{"compound": "transition state of the gas-phase ligand exchange Ni(CH2CHCH2)Cp + Al(C2H5)3 → Ni(C2H5)Cp + Al(CH2CHCH2)(C2H5)2", "system": "singlet path, step 1 of 2", "method": "ωB97X-D3(BJ)", "remark": "spin-contaminated", "Ni-C distance (bond that the reaction breaks) [Å]": 2.05, "Ni-C Mayer bond order (bond that the reaction breaks)": 1.53, "Al-C distance (bond that the reaction breaks) [Å]": 2.02, "Al-C Mayer bond order (bond that the reaction breaks)": 0.82, "Ni-C distance (bond that the reaction forms) [Å]": 2.57, "Ni-C Mayer bond order (bond that the reaction forms)": 0.22}